Calculated properties

r2SCAN+rVV10 gives Mn4AlC2As in P-6m2, hexagonal (moments aligned ferromagnetically) a ΔE_f of -0.2 eV per atom.
LDA gives Lu4FeZn3 in P4/mmm, tetragonal (remark: doubtful: it includes the strain energy of another functional's geometry) a ΔE_f of -0.2 eV per atom.
vdW-DF-cx gives La2InSi2 in C2/m, monoclinic (remark: doubtful: it includes the strain energy of another functional's geometry) a ΔE_f of -0.6 eV per atom.
TM predicts that Nb4Ru5Al in P4/mmm (remark: doubtful: it includes the strain energy of another functional's geometry) has a ΔE_f of -0.3 eV per atom.
GGA-PBEsol gives SnSiO4 in P4_122, tetragonal a ΔE_f of -2.0 eV per atom.
LDA predicts that WAlO4 in C2/m, monoclinic has a ΔE_f of -2.9 eV per atom.
r²SCAN gives Ti2TaMo in P4/mmm a ΔE_f of 0.0 eV per atom.
HSE gives LaYSi2O7 in C2/c (C2 order with 33% unlike pairs) a ΔE_f of -3.4 eV per atom.
GGA-PBEsol gives CdGaSbSe in R3m a ΔE_f of -0.3 eV per atom.
PET-MAD-S 1.6 (machine-learned potential) predicts that AuCu4Mg3Zn in Fmm2, orthorhombic has a ΔE_f of -0.1 eV per atom.
r²SCAN gives IrCo2CuAl4 in R-3m a ΔE_f of -0.6 eV per atom.
r²SCAN predicts that Sn4Zn4SeSTe6 in P-1, triclinic has a ΔE_f of -0.3 eV per atom.